At the r2SCAN meta-GGA level, Fe2TeSO8F2 (space group C2) shows a largest atomic spin magnetic moment of 3.922 μB. At the HSEsol level, a neutral Cu-on-Ga antisite (site 1 of 2) in Cu4InGa3O8 (space group C2/m) (32-atom cell) (remark: doubtful) shows a total magnetic moment per cell of 2 μB. At the DFT (PBE) level, NiCu (space group Pm-3m) (remark: doubtful) shows an average DOS within approximately ±0.2 eV of the Fermi level of 1.248 states/eV per atom and a spin polarization P close to the Fermi level of -55.82 %. At the DFT (PBEsol) level, the B_C defect in rock salt TaC (space group Fm-3m) (1/16 substitution) (remark: doubtful) shows a substitution energy E_sub of 0.18 eV. At the PET-OMat-S (machine-learned potential) level, ordered Sc0.5In0.5N (space group R-3m) shows a formation energy of -0.82 eV atom⁻¹. According to DFT (PBEsol), ReMoO6 (space group P4mm) (remark: doubtful) has an average DOS within approximately ±0.4 eV of the Fermi level of 0.164 states/eV per atom. At the r2SCAN meta-GGA level, the neutral V_O defect (next to 2 W) in α-WO3 (space group P4/ncc) (32-atom supercell) (remark: doubtful) shows a total magnetic moment per cell of 0.444 μB and a largest atomic spin magnetic moment of 0.041 μB. According to DFT (PBE), the O_N defect in CuAu-ordered Ga0.5Al0.5N (1/16 substitution) has a lattice parameter along the a axis of 3.178 Å, a c-axis lattice parameter of 4.485 Å, an average of the 4 shortest interatomic distances from the doping site of 2.015 Å and a relative change in mean atomic volume of 1.101 %. At the DFT (PBE) level, SnGeSi2O8 (space group C2) shows a hole conductivity effective mass (directional harmonic mean) of 3.716 m₀, a G_H of 22.82 GPa, a Young's modulus (Voigt–Reuss–Hill average) of 46.65 GPa, a highest Γ-point phonon frequency of the simulation cell of 1056 1/cm, an excess enthalpy over a mechanical mixture of C2221 GeSiO4 and C2221 SnSiO4 of 1.386 meV atom⁻¹ and a ν_VRH of 0.022. At the DFT (PBEsol) level, the neutral Ta_Nb defect (site 2 of 3) in HfTa2Nb3N6 (space group Pm) (24-atom supercell) shows an average outward displacement of the defect's nearest neighbors of -0.013 Å and a largest atomic shift in the host crystal of 0.015 Å. In experiments on bulk GaN (P63mc), the band gap is 3.4 eV (bulk). According to PBE0@PBE, the (10-10) face of wurtzite GaN (8.4 Å thick) has a computed band gap of 3.31 eV. According to DFT-LDA, ordered In0.5Ga0.5Se (space group Pm) (remark: doubtful: it includes the strain energy of another functional's geometry) has an excess enthalpy over a mechanical mixture of R3m InSe and R3m GaSe of 9.576 meV atom⁻¹. According to DFT (PBE), MgHg2 (space group I4/mmm) has an average DOS within approximately ±0.4 eV of the Fermi level of 0.340 states/eV per atom. According to DFT (PBE), TiO (space group Pm-3m) has a lattice parameter along the a axis of 4.082 Å. At the r2SCAN meta-GGA level, the (0001) face of Li2AgP (space group P63/mmc) (15.3 Å thick) shows an E_vac − E_F of 2.09 eV. According to rSCAN, Li3Mg3Hg2 (space group P-6m2) (remark: doubtful) has an average DOS within approximately ±0.4 eV of the Fermi level of 0.318 states/eV per atom. According to PET-MAD-S 1.6 (machine-learned potential), the neutral V_Se defect (site 6 of 7) in ordered WS0.25Se1.75 (space group P3m1) (36-atom host supercell, chemical potentials taken from the elemental phases) (remark: doubtful: it includes the strain energy of another functional's geometry) has an E_form of 3.03 eV. At the HSE06 hybrid DFT level, the (110) face of rock salt ScN (space group Fm-3m) (16.0 Å thick) shows an electron affinity χ of 2.80 eV. At the DFT (PBEsol) level, the Sn_As defect (site 2 of 4) in GaAl5As6 (space group Pmm2) (1/12 substitution) shows a substitution energy E_sub of 1.88 eV. According to DFT (PBEsol), Cu3AgBr4 (space group P-43m) has an isotropic aggregate V_P of 3.331 km s⁻¹. According to DFT (PBEsol), the (100) face of K4IrO4 (space group I4/m) (7.8 Å thick) has a largest atomic spin magnetic moment of 1.076 μB. According to r2SCAN meta-GGA, BaGa4Sn (space group P3m1) has an average DOS within approximately ±0.4 eV of the Fermi level of 0.414 states/eV per atom. As measured, InGaP2 (phase not stated) has a band gap of 1.83 eV (p-type). At the DFT-LDA level, InGaP2 (space group R-3m) shows a computed band gap of 0.00 eV. According to MACE-MPA-0 (machine-learned potential), TaNbN2 (space group Pm) has a formation energy of -1.00 eV atom⁻¹.